Simulation summary

formula, symmetry, functional, remark, result
CoIrMnSb, F-43m, DFT-r2SCAN, -, largest atomic moment 3.86 μB; magnetisation 1.17 T; size of the spin polarisation at Fermi level 100 %; lead of parallel spins over the best other order 181 meV per magnetic atom
Ac2Cu2O5, Pbam, DFT-r2SCAN, -, largest atomic moment 0.50 μB; magnetisation 0.00 T; lead of parallel spins over the best other order -87 meV per magnetic atom
BaPbFe2O6, P4/mmm, DFT-r2SCAN, -, largest atomic moment 3.23 μB; magnetisation 0.78 T; size of the spin polarisation at Fermi level 88 %; lead of parallel spins over the best other order 4 meV per magnetic atom
Cr2O6V, Cmcm, r2SCAN+U, the magnetic order is undecided, largest atomic moment 2.38 μB; magnetisation 0.00 T; lead of parallel spins over the best other order -4 meV per magnetic atom
Cs2NiSb2, Ibam, DFT-r2SCAN, the magnetic order is undecided, largest atomic moment 0.03 μB; magnetisation 0.01 T; size of the spin polarisation at Fermi level 26 %
AlBa2O6Ru, P-3m1, DFT-r2SCAN, -, largest atomic moment 1.38 μB; magnetisation 0.00 T; lead of parallel spins over the best other order -184 meV per magnetic atom
NbSiZr, P-62m, DFT-r2SCAN, -, largest atomic moment 0.11 μB; magnetisation 0.04 T; size of the spin polarisation at Fermi level 17 %
Cl4Fe2O, P-1, r2SCAN+U+rVV10, -, largest atomic moment 3.56 μB; magnetisation 0.00 T; lead of parallel spins over the best other order -198.2 meV per magnetic atom